With DFT-r2SCAN, we obtain for a defect pair of a Be-for-Si substitution and a F interstitial defect in 4H-CSi (4H host, defect of charge -1 at the Si site having 4 C atoms between 1.89 and 1.90 Å away) a Bader charge of Si (mean over 2 atoms 3.1 Å from the defect's centre) of 2.75 e, a Bader charge of Si (one atom 3.2 Å from the defect's centre) of 2.76 e, a Bader charge of Si (one atom 3.3 Å from the defect's centre) of 2.75 e, a Bader charge of C (one atom 3.3 Å from the defect's centre) of -2.71 e and a Bader charge of Si (one atom 3.4 Å from the defect's centre) of 2.74 e.
Calculations on a surface Si atom (bonded to 2 Si and Ge, and to O of the adsorbate; 2.8 Å below the adsorbate-free surface's top heavy atom) beside adsorbed atomic O on Si0.5Ge0.5(100), with OH on each dimer's Si and H on its Ge, on alternate sides of the row (coverage 0.82 per nm²) with r²SCAN on r²SCAN+rVV10 geometries (remark: one random arrangement of the alloy; a bond of the surface opens) yield a Bader charge of Si (ground state) of 1.00 e and a Bader charge of Si (with the core hole, counting its charge) of -0.05 e.
Calculations on a surface Si atom (bonded to 3 N, and to Cl of the adsorbate; 0.4 Å above the adsorbate-free surface's top heavy atom; Si-N 1.68 to 1.76 Å, Si-adsorbate Cl 2.05 Å) beside reacted SiCl4 (split into Cl2Si (on N) and 2 × Cl (on Si)) on clean β-Si3N4(10-10) surface (adsorbate coverage of 0.76 per nm²) with r²SCAN on r²SCAN+rVV10 geometries (remark: other products may be lower) yield a Bader charge of Si (ground state) of 3.04 e and a Bader charge of Si (with the core hole, counting its charge) of 2.87 e.
With DFT-r2SCAN, we obtain for Zr on Si's site next to interstitial Cu in alpha-quartz SiO2 [P3221] (charge +1) a Bader charge of Si (mean over 2 atoms 4.1 Å from the defect's centre) of 3.25 e, a Bader charge of Si (one atom 4.2 Å from the defect's centre) of 3.26 e and a Bader charge of O (one atom 5.2 Å from the defect's centre) of -1.62 e.
Calculations on a surface Si atom (bonded to 2 Si and 4 Ti, and to Ru of the adsorbate; level with the adsorbate-free surface's top heavy atom) beside intact adsorbed RuCp2 on bare C54-phase TiSi2(001) (adsorbate coverage of 0.64 per nm²) with r²SCAN on r²SCAN+rVV10 geometries (remark: the thin slab distorts; the surface is metastable, as it has a lower form; partly dissociated, with a bond stretched by over 18%; a bond of the surface opens) yield a Bader charge of Si (ground state) of -0.13 e and a Bader charge of Si (with the core hole, counting its charge) of -0.90 e.